Simulation summary

K₃Tl₃SnO₈ in R3̄m by DFT (r2SCAN) => average vibrational frequency of the potassium atoms 140 cm⁻¹, average vibrational frequency of the thallium atoms 109 cm⁻¹, average vibrational frequency of the tin atoms 194 cm⁻¹, average vibrational frequency of the oxygen atoms 366 cm⁻¹
PbZrO₃ in Cm by DFT (r2SCAN) => average vibrational frequency of the lead atoms 68 cm⁻¹, average vibrational frequency of the zirconium atoms 223 cm⁻¹, average vibrational frequency of the oxygen atoms 362 cm⁻¹
Sr₄Cr₃O₉ in P1 by r²SCAN+U => average vibrational frequency of the strontium atoms 144 cm⁻¹, average vibrational frequency of the chromium atoms 317 cm⁻¹, average vibrational frequency of the oxygen atoms 408 cm⁻¹
Cu(PF₆)F in Imma by DFT (r2SCAN) => average vibrational frequency of the copper atoms 198 cm⁻¹, average vibrational frequency of the phosphorus atoms 613 cm⁻¹, average vibrational frequency of the fluorine atoms 378 cm⁻¹
Y₂SiO₅ in Pnma by DFT (r2SCAN) => average vibrational frequency of the yttrium atoms 194 cm⁻¹, average vibrational frequency of the silicon atoms 495 cm⁻¹, average vibrational frequency of the oxygen atoms 466 cm⁻¹
RbZn(HSeO3)2Cl in P2/c by DFT (r2SCAN) => average vibrational frequency of the rubidium atoms 77 cm⁻¹, average vibrational frequency of the zinc atoms 166 cm⁻¹, average vibrational frequency of the hydrogen atoms 1617 cm⁻¹, average vibrational frequency of the selenium atoms 243 cm⁻¹, average vibrational frequency of the chlorine atoms 136 cm⁻¹, average vibrational frequency of the oxygen atoms 428 cm⁻¹
Cu₂HgSiTe₂Se₂ in Fmm2 by r²SCAN+rVV10 => mean phonon frequency 146 cm⁻¹, Debye temperature from the mean phonon frequency 281 K, widest phononic band gap 143 cm⁻¹, ZPVE 27.2 meV/atom, isochoric specific heat capacity (298 K) 0.245 J g⁻¹ K⁻¹
C₁₀H₈CoN₆O₄S₂ in P1̄ by r²SCAN+rVV10 => average vibrational frequency of the cobalt atoms 199 cm⁻¹, average vibrational frequency of the carbon atoms 841 cm⁻¹, average vibrational frequency of the oxygen atoms 467 cm⁻¹, average vibrational frequency of the nitrogen atoms 760 cm⁻¹, average vibrational frequency of the hydrogen atoms 1667 cm⁻¹, average vibrational frequency of the sulfur atoms 220 cm⁻¹
Td-WTe₂ by r²SCAN+rVV10 => average vibrational frequency of the tungsten atoms 148 cm⁻¹, average vibrational frequency of the tellurium atoms 133 cm⁻¹
Cd₂SnSiAs₄ in I4̄ by r²SCAN+rVV10 => average vibrational frequency of the cadmium atoms 100 cm⁻¹, average vibrational frequency of the tin atoms 135 cm⁻¹, average vibrational frequency of the silicon atoms 331 cm⁻¹, average vibrational frequency of the arsenic atoms 172 cm⁻¹
alpha-Co2P2O7 in P21/c by r²SCAN+U => average vibrational frequency of the cobalt atoms 196 cm⁻¹, average vibrational frequency of the phosphorus atoms 645 cm⁻¹, average vibrational frequency of the oxygen atoms 525 cm⁻¹
TaO₂ in Pbca by DFT (r2SCAN) => average vibrational frequency of the tantalum atoms 171 cm⁻¹, average vibrational frequency of the oxygen atoms 457 cm⁻¹
Ca₂Nb₂O₇ in C2/m by DFT (r2SCAN) => average vibrational frequency of the calcium atoms 231 cm⁻¹, average vibrational frequency of the niobium atoms 272 cm⁻¹, average vibrational frequency of the oxygen atoms 419 cm⁻¹
orthorhombic GdCrO₃ by r²SCAN+U => average vibrational frequency of the gadolinium atoms 134 cm⁻¹, average vibrational frequency of the chromium atoms 326 cm⁻¹, average vibrational frequency of the oxygen atoms 439 cm⁻¹
NbSe₂Cl₂ in P1̄ by r²SCAN+rVV10 => average vibrational frequency of the niobium atoms 221 cm⁻¹, average vibrational frequency of the selenium atoms 167 cm⁻¹, average vibrational frequency of the chlorine atoms 197 cm⁻¹
AgMg2AlS4 in I-42m by DFT (r2SCAN) => average vibrational frequency of the silver atoms 68 cm⁻¹, average vibrational frequency of the magnesium atoms 256 cm⁻¹, average vibrational frequency of the aluminum atoms 334 cm⁻¹, average vibrational frequency of the sulfur atoms 251 cm⁻¹
CaIn₂Te₄ in I422 by r²SCAN+rVV10 => average vibrational frequency of the calcium atoms 90 cm⁻¹, average vibrational frequency of the indium atoms 117 cm⁻¹, average vibrational frequency of the tellurium atoms 93 cm⁻¹
YRh3B2 in P6/mmm by DFT (r2SCAN) => average vibrational frequency of the yttrium atoms 131 cm⁻¹, average vibrational frequency of the rhodium atoms 163 cm⁻¹, average vibrational frequency of the boron atoms 431 cm⁻¹
CoZrSbO₆ in P4₂nm by r²SCAN+U => average vibrational frequency of the cobalt atoms 228 cm⁻¹, average vibrational frequency of the zirconium atoms 210 cm⁻¹, average vibrational frequency of the antimony atoms 234 cm⁻¹, average vibrational frequency of the oxygen atoms 446 cm⁻¹
CaCrO(AsO₄) in C2/c by r²SCAN+U => average vibrational frequency of the calcium atoms 202 cm⁻¹, average vibrational frequency of the chromium atoms 309 cm⁻¹, average vibrational frequency of the arsenic atoms 334 cm⁻¹, average vibrational frequency of the oxygen atoms 466 cm⁻¹
Cs₂B₁₂Cl₁₂ in R3̄ by DFT (r2SCAN) => average vibrational frequency of the cesium atoms 44 cm⁻¹, average vibrational frequency of the boron atoms 736 cm⁻¹, average vibrational frequency of the chlorine atoms 193 cm⁻¹
Ba₂CuTaO₆ in Fm3̄m by DFT (r2SCAN) => average vibrational frequency of the barium atoms 120 cm⁻¹, average vibrational frequency of the copper atoms 222 cm⁻¹, average vibrational frequency of the tantalum atoms 172 cm⁻¹, average vibrational frequency of the oxygen atoms 387 cm⁻¹
AsOF in Cc by r²SCAN+rVV10 => average vibrational frequency of the arsenic atoms 227 cm⁻¹, average vibrational frequency of the oxygen atoms 461 cm⁻¹, average vibrational frequency of the fluorine atoms 265 cm⁻¹
CuZnMnSnSe₄ in I4̄ by r²SCAN+rVV10 => average vibrational frequency of the copper atoms 119 cm⁻¹, average vibrational frequency of the zinc atoms 137 cm⁻¹, average vibrational frequency of the manganese atoms 160 cm⁻¹, average vibrational frequency of the tin atoms 110 cm⁻¹, average vibrational frequency of the selenium atoms 137 cm⁻¹